Simulation summary

formula  symmetry  method  result
V$_{2}$IrS$_{6}$  P$\bar{1}$, No. 2  r2SCAN+rVV10 shifted to the HSE06 gap  calculated onset above band gap 0.07 eV; onset of direct absorption at 10 per μm 1.52 eV; direct absorption at 589 nm 24 per μm; efficiency of an ideal solar cell 0.5 μm thick by direct absorption 31.4 %
Au$_{13}$Pd$_{3}$  Amm2, No. 38  r²SCAN  states at Fermi level with spin-orbit coupling 0.32 per eV per atom
Pr3AlN  Pm-3m, cubic  r2SCAN+rVV10  permittivity at 633 nm (ε1) 8.7; permittivity at 633 nm (ε2) 32
NpSc$_{3}$K$_{3}$Te$_{8}$  R$\bar{3}$m, No. 166  r2SCAN+rVV10  electrons per atom (filled shells, K 3p) 6.0; band centre from the valence band top (filled shells, K 3p) -14.03 eV; electrons per atom (filled shells, Sc 3d) 1.6; electrons per atom (filled shells, Np 6d) 2.4; electrons per atom (filled shells, Np 5f) 4.0; band centre from the valence band top (filled shells, Np 5f) -1.00 eV
C$_{32}$H$_{20}$N$_{4}$  P$\bar{1}$, No. 2  r2SCAN+rVV10  mean electron effective mass 2.60 electron masses
CuEuTeF  P4/nmm, No. 129  r²SCAN  mean Bader charge (Eu) 1.56 e; mean Bader charge (Cu) 0.21 e; mean Bader charge (Te) -0.92 e; mean Bader charge (F) -0.86 e
Rh$_{5}$GeB$_{2}$  Immm, No. 71  r²SCAN  unscreened plasma energy of free electrons 3.47 eV; least unscreened plasma energy over polarisations 2.85 eV; lowest plasmon 23.64 eV; plasmonic quality −ε1/ε2 at 633 nm 0.16; sunlight absorbed by an opaque piece 38 %; daylight through a 10 nm film 18 %
GaGeS$_{3}$  C2/m, No. 12  r2SCAN+rVV10  quadrupole coupling size (Ge) 3.00 MHz; highest NQR line (Ge) 0.493 MHz
Bi$_{3}$Ba$_{5}$F  I4/mcm, No. 140  HSE  calculated band gap 1.00 eV
InCu$_{4}$Tb  F$\bar{4}$3m, No. 216  r²SCAN  electrons per atom (filled shells, In 5p) 2.8; band centre from the Fermi level (filled shells, In 5p) -2.80 eV
Ca$_{2}$YbB$_{2}$O$_{6}$  C2/m, No. 12  HSE  calculated least direct gap 1.26 eV; calculated band gap with spin-orbit coupling 0.72 eV; calculated least direct gap with spin-orbit coupling 0.74 eV
CaLaPd8B2  P6/mmm  r²SCAN  reflectance (450 nm) 56 %; reflectance (550 nm) 57 %; reflectance (633 nm) 58 %; reflectance (650 nm) 57 %
RuSe$_{2}$  C2/m, No. 12  r2SCAN+rVV10  absorption of a small sphere in water (400 to 700 nm) 9.5 μm²/μm³; absorption of a small sphere in water (700 to 1350 nm) 2.9 μm²/μm³
NiY$_{8}$Se$_{4}$S$_{3}$  R$\bar{3}$m, No. 166  r²SCAN  permittivity at 633 nm (ε1) -1.7; permittivity at 633 nm (ε2) 5.9
BeCaPF  P4/nmm, No. 129  r²SCAN  bulk over shear modulus 1.61; longitudinal sound speed 7.21 km/s; transverse sound speed 4.20 km/s; mean sound speed 4.66 km/s; Debye temperature 569 K; minimum lattice thermal conductivity 1.5 W/(m K)
PtCo$_{2}$Se$_{6}$  C2/m, No. 12  r2SCAN+rVV10  permittivity at 633 nm (ε1) 9.2; permittivity at 633 nm (ε2) 16
Fe2RhPd  P4/mmm  r²SCAN  unscreened plasma energy of free electrons 6.11 eV; least unscreened plasma energy over polarisations 5.88 eV; sunlight absorbed by an opaque piece 38 %; daylight through a 10 nm film 15 %; width of hyperbolic range 0.00 eV; mean interband ε2 from 800 to 2500 nm 19
NiCoLaP$_{2}$  I$\bar{4}$m2, No. 119  r²SCAN  unscreened plasma energy of free electrons 4.03 eV; least unscreened plasma energy over polarisations 3.89 eV; lowest plasmon 16.26 eV; plasmonic quality −ε1/ε2 at 633 nm 0.05; sunlight absorbed by an opaque piece 46 %; daylight through a 10 nm film 35 %
Sn$_{4}$Pd$_{3}$RhLa$_{2}$  P$\bar{4}$m2, No. 115  r²SCAN  interband ε2 (0.5 eV) 82; interband ε2 (0.75 eV) 36; interband ε2 (1 eV) 23; interband ε2 (1.25 eV) 18; interband ε2 (1.5 eV) 20; interband ε2 (2 eV) 14
ScAg$_{4}$F$_{7}$  C2/m, No. 12  r²SCAN  calculated least direct gap 1.35 eV
InTi$_{2}$ZrN  P4/mmm, No. 123  r²SCAN  permittivity at 633 nm (ε1) 13; permittivity at 633 nm (ε2) 21
KAgCrCl6  C2, monoclinic  HSE  calculated least direct gap 1.55 eV
AlAg$_{2}$SbSe$_{4}$  P1, No. 1  r2SCAN+rVV10  bulk over shear modulus 3.39; longitudinal sound speed 3.13 km/s; transverse sound speed 1.44 km/s; mean sound speed 1.62 km/s; Debye temperature 165 K; minimum lattice thermal conductivity 0.39 W/(m K)
Ag$_{2}$Ba$_{5}$N  Fmmm, No. 69  r2SCAN+rVV10  field gradient Vzz (Ag) 10.7 ×10²¹ V/m²; field gradient's asymmetry (Ag) 0.99; field gradient Vzz (N) 0.30 ×10²¹ V/m²; field gradient's asymmetry (N) 0.86; quadrupole coupling size (N) 0.147 MHz; highest NQR line (N) 0.142 MHz